DFT results

Formula & Symmetry & System & Method & Remark & Result & measured \\
\hline
Cd4ZnSTe4 & R3m & - & PET-OMAD-S (machine-learned potential) & - & G$_{Hill}$ 15.32 GPa; Hill-averaged Young's modulus 41.18 GPa; second-order elastic constant C$_{11}$ 67.69 GPa; second-order elastic constant C$_{12}$ 32.50 GPa; second-order elastic constant C$_{13}$ 29.79 GPa; second-order elastic constant C$_{33}$ 76.76 GPa & - \\
HgSe & P6$_3$/mmc, No. 194 & - & r2SCAN & - & unit-cell parameter a 4.533 Å; lattice parameter c 6.586 Å; ρ 7.923 g/cc; average distance from each atom to its closest neighbor 2.617 Å; smallest separation between any mercury atom and another atom 2.617 Å & HgSe (tiemannite, F-43m): density = 8.239 g/cm³ (X-ray) \\
Hf$_2$SnO & Cc, No. 9 & - & HSE06 & - & K$_0$ 136 GPa & - \\
U2Co2Ga & P4/mbm & - & LDA & doubtful & density of states within about 0.2 eV of the Fermi energy 1.549 states/eV per atom & - \\
AlCrNi$_2$C & P4/mmm, No. 123 & - & PET-OMat-S (machine-learned potential) & - & ΔE$_f$ -0.2 eV atom⁻¹ & - \\
Au$_2$CuSn & Fm-3m, No. 225 & at 2 GPa & r2SCAN & - & mean atomic volume 17 A^3/atom & - \\
B4P3Bi & Amm2 & - & HSE06 & - & computed bandgap energy 0.5 eV & - \\
C$_{18}$H$_{12}$Br$_4$ & P-1, No. 2 & - & r2SCAN+D3(BJ) & - & unit-cell parameter a 7.067 Å; unit-cell parameter b 7.498 Å; lattice parameter c 8.933 Å; ρ 2.119 g/cc; average distance from each atom to its closest neighbor 1.234 Å; shortest center-to-vertex distance in the C coordination polyhedron 1.080 Å & - \\
ilmenite NiTiO3 & R-3 & at 12 GPa & WC & - & maximum local spin moment 1.503 μ_B & NiTiO3 (trigonal, R-3) at ambient pressure: ordered moment = 2.2 μB (for Ni, 4.2 K) \\
Na2CN2 & C2/m & +1% biaxial strain in the (001) plane & PBEsol & - & mean atomic volume 13 A^3/atom & - \\
Sr$_{10}$N$_4$SeS$_3$ & P1, No. 1 & -3% biaxial strain in the (010) plane & HSE06 & - & mean atomic volume 24 A^3/atom & - \\
CsNiF$_3$ & Pm-3m, No. 221 & - & MACE-MPA-0 (machine-learned potential) & not the ground state & K$_0$ 52 GPa & - \\